According to r²SCAN, Mg substituting for Al neighboring H at an interstitial site in α-alumina in R-3c (in the q = 0 charge state) (remark: such values missed their lab check, which had only other elements) has an initial-state Al 2p binding-energy shift from the perfect crystal (one atom 2.5 Å from the defect's centre, the lower in value of 2 sorts there) of -0.02 eV, an initial-state Al 2p binding-energy shift from the perfect crystal (one atom 2.5 Å from the defect's centre, the higher in value of 2 sorts there) of 0.14 eV, an initial-state Al 2p binding-energy shift from the perfect crystal (one atom 2.7 Å from the defect's centre) of -0.06 eV, an initial-state Al 2p binding-energy shift from the perfect crystal (one atom 2.9 Å from the defect's centre) of 0.14 eV, an initial-state Al 2p binding-energy shift from the perfect crystal (one atom 3.6 Å from the defect's centre) of -0.09 eV and an initial-state Al 2p binding-energy shift from the perfect crystal (one atom 4.3 Å from the defect's centre) of -0.19 eV.
According to r²SCAN, Si substituting for Al in aluminum nitride (in the q = -1 charge state) (remark: such values missed their lab check, which had only other elements) has an initial-state Al 2p binding-energy shift from the perfect crystal (one atom 4.8 Å from the defect's centre) of -0.62 eV.
According to r²SCAN, an As antisite on the Al site in aluminum arsenide (in the q = +2 charge state) (remark: such values missed their lab check, which had only other elements) has an initial-state Al 2p binding-energy shift from the perfect crystal (mean over 11 atoms 4.1 Å from the defect's centre) of 0.65 eV.